| Compound | Space group | Functional | Remark | Result |
|---|---|---|---|---|
| rhombohedral GaAl3AsSb3 | R3m | AM05 | doubtful: it includes the strain energy of another functional's geometry | formation energy -0.15 eV per atom |
| orthorhombic InGaBAs3 | Imm2 | GGA-PBEsol | - | lowest optical phonon at the zone centre (negative if imaginary) 51.12 cm⁻¹ |
| tetragonal MoSn2 | I4/mcm | HSE | - | formation energy 0.01 eV per atom |
| W2AuPd3 | Pmm2 | PET-MAD-S 1.6 (machine-learned potential) | - | formation energy 0.06 eV per atom |